First-principles data

r2SCAN ΔSCF gives In on Zn's site next to Li on Zn's site in zinc-blende ZnSe (F-43m) (charge 0, atom: Se with 2 Zn at 2.45 Å, 1 Li at 2.49 Å and 1 In at 2.55 Å, 2.5 Å from the defect) (remark: such values missed their lab check, which had only other elements) a Se 3d core-level shift (CLS) referenced to the ideal bulk crystal of -0.02 eV, a Se 3d initial-state CLS vs. defect-free bulk of -0.04 eV and a core-hole screening component of the selenium 3d XPS chemical shift vs. the defect-free crystal of 0.02 eV.

PBEsol ΔSCF on r2SCAN geometries gives a defect pair of a Ga-on-As antisite and a substitutional Se impurity at the As site in GaAs (charge -1, atom: Se with 4 Ga at 2.51 to 2.65 Å, part of the defect) (remark: such values missed their lab check, which had only other elements; one k-point can split like atoms by about 0.3 eV) a Se 3d binding energy minus that of selenium substituting for arsenic in charge state +1 of -0.54 eV.